Relaxed structures from a DFT study of the gas-phase abstraction W(CH3)6 + NH2 → W(CH2)(CH3)5 + NH3

They can include metastable forms and fragments. Learned potentials proposed many of the starting structures.

The reactants' complex (6 C, 20 H, 1 N and 1 W atoms, doublet), relaxed in ωB97X-D3(BJ):
28
pbc="F F F"
W 0.28 0.026 0.393
C 0.288 -2.094 0.203
H -0.146 -2.458 -0.739
H 1.354 -2.383 0.227
H -0.217 -2.585 1.051
C -0.724 1.308 1.829
H -1.624 1.827 1.477
H -0.016 2.056 2.222
H -1.011 0.647 2.667
C 1.596 -0.007 2.07
H 2.094 0.97 2.186
H 2.373 -0.755 1.834
H 1.13 -0.28 3.028
C 1.872 0.27 -0.992
H 2.277 1.285 -1.105
H 2.678 -0.395 -0.633
H 1.534 -0.102 -1.973
C -1.822 -0.442 0.086
H -2.527 0.397 0.127
H -1.886 -0.908 -0.913
H -2.133 -1.2 0.824
C -0.383 1.699 -0.827
H -0.231 1.477 -1.895
H 0.304 2.524 -0.563
H -1.412 2.047 -0.673
N -0.816 -1.01 -3.166
H -1.456 -1.755 -3.472
H -1.379 -0.156 -3.275

The products' complex (6 C, 20 H, 1 N and 1 W atoms, doublet), relaxed in ωB97X-D3(BJ):
28
pbc="F F F"
W -0.006 0.173 -0.04
C -0.572 2.121 0.74
H -1.658 2.289 0.677
H -0.071 2.935 0.192
H -0.282 2.203 1.8
C 1.318 -0.392 -1.625
H 1.239 -1.674 1.716
H 2.242 -0.98 -1.492
H 1.125 -0.184 -2.686
C 1.916 0.757 0.797
H 1.767 0.869 1.889
H 2.782 0.102 0.626
H 2.165 1.754 0.401
C -1.192 -0.492 1.661
H -0.739 -0.087 2.584
H -1.347 -1.574 1.79
H -2.185 -0.021 1.563
C -0.9 1.125 -1.754
H -0.322 2.035 -1.985
H -1.92 1.437 -1.473
H -0.962 0.508 -2.659
C -1.212 -1.457 -0.961
H -1.212 -2.415 -0.415
H -2.246 -1.07 -0.906
H -0.999 -1.669 -2.018
N 1.011 -1.77 0.732
H 0.391 -2.564 0.622
H 1.868 -1.96 0.225

The reactants' complex (6 C, 20 H, 1 N and 1 W atoms, doublet), relaxed in ωB97X-D3(BJ):
28
pbc="F F F"
W -0.017 0.113 0.021
C -0.297 2.21 0.496
H -1.312 2.528 0.202
H 0.421 2.821 -0.077
H -0.167 2.448 1.561
C 1.552 -0.893 -1.224
H 2.301 -1.5 -0.699
H 2.076 -0.045 -1.698
H 1.087 -1.504 -2.009
C 1.846 0.51 1.094
H 1.58 0.868 2.101
H 2.583 -0.298 1.186
H 2.315 1.348 0.551
C -1.49 -0.054 1.629
H -1.06 0.423 2.525
H -1.863 -1.049 1.902
H -2.342 0.559 1.293
C -0.449 0.828 -1.958
H 0.299 1.605 -2.192
H -1.439 1.316 -1.923
H -0.452 0.09 -2.769
C -1.48 -1.396 -0.743
H -1.802 -2.183 -0.048
H -2.365 -0.789 -0.999
H -1.104 -1.869 -1.661
N 0.443 -1.701 0.974
H 1.386 -2.041 1.127
H -0.25 -2.344 1.339
